r²SCAN+rVV10 run on Bi4GaIn3 [#121] finished: atomic volume = 36.2 Å^3/atom
r²SCAN+rVV10 run on Nb3Rh [Pm-3n], (321) surface finished: workfunction = 3.97 eV
r²SCAN+rVV10 run on InAuMg [#216] finished: mass per unit volume = 8.42 g/cc, formation energy with respect to competing phases = -28 meV/atom, E_coh = 3.19 eV per atom, DOS at EF = 0.37 per eV per atom
r2SCAN meta-GGA run on Zn2CaLiGe2 [#164] finished: atomic volume = 18.3 Å^3/atom
HSE06 hybrid DFT run on Ga10Ge2O19 [#36] finished: ΔEf = -1.87 eV per atom
r²SCAN+rVV10 run on KZn(HPO4)(H2PO4)·H2O [P-1] finished: mass per unit volume = 2.68 g/cc, formation energy with respect to competing phases = 2 meV/atom, E_coh = 4.45 eV per atom
r²SCAN+U run on MnBeNaF5 [#2] finished: mass per unit volume = 3.09 g/cc, formation energy with respect to competing phases = 2 meV/atom
r²SCAN+rVV10 run on SnTl2As2O6 [#164] finished: ΔEf = -1.37 eV per atom